Simulation summary

A (10-10) slab of hexagonal Y2SnC [P6_3/mmc] (film thickness 15.5 Å) was studied in DFT-PBEsol, where its density of states within about 0.2 eV of the Fermi level equals 0.467 states/eV per atom.
A (001) slab of tetragonal ZrTiSi [I4/mmm] (film thickness 7.3 Å) was studied in DFT-PBEsol, where its density of states within about 0.2 eV of the Fermi level equals 1.200 states/eV per atom.